First-principles data

Zr5Hf2B4N4(10-15) slab (space group P3m1, trigonal) by DFT (r2SCAN) -> surface energy 2.22 J/m2
Se5S(001) slab (space group P1, triclinic) by r²SCAN+rVV10 -> surface energy 0.18 J/m2
Cu2Ga4O7 (space group C2/m), (100) surface by r²SCAN+U -> surface energy 0.67 J/m2
Al2MgLa2O7(101) slab (space group P-42_1m, tetragonal) by DFT (r2SCAN) -> surface energy 1.25 J/m2
Zn3Pt(102) slab (space group Pmmn, orthorhombic) by DFT (r2SCAN) -> surface energy 1.08 J/m2
α-aluminum fluoride(10-14) slab (space group R-3c, rhombohedral) by DFT (r2SCAN) -> surface energy 1.17 J/m2
L12 AlCu3(221) slab (space group Pm-3m, cubic) by DFT (r2SCAN) -> surface energy 1.67 J/m2
CdCuAgGeSe4(103) slab (space group I-4, tetragonal) by r²SCAN+rVV10 -> surface energy 0.51 J/m2
Y3Ge4(001) slab (space group Cmcm, orthorhombic) by r²SCAN+rVV10 (remark: perhaps lowered by a distortion) -> surface energy 1.11 J/m2
Sb2SiO5(110) slab (space group Cmc2_1, orthorhombic) by DFT (r2SCAN) -> surface energy 0.46 J/m2
titanium digermanide(111) slab (space group Cmcm, orthorhombic) by DFT-PBEsol -> surface energy 1.28 J/m2
BeRb2Se2(101) slab (space group Ibam, orthorhombic) by r²SCAN+rVV10 -> surface energy 0.33 J/m2
Th2CsAsP2(0001) slab (space group P-3m1, trigonal) by r²SCAN+rVV10 -> surface energy 0.51 J/m2
Au3CuY3CaSi4(101) slab (space group Cmcm, orthorhombic) by DFT (r2SCAN) -> surface energy 1.16 J/m2
V3Cr2Sc3Co4O16(100) slab (space group P2_1, monoclinic) by DFT (r2SCAN) -> surface energy 1.31 J/m2
Ga2Zn4Ir5Nb5Mg2Li2(152) slab (space group Imm2, orthorhombic) by DFT (r2SCAN) (remark: may be polar) -> surface energy 2.05 J/m2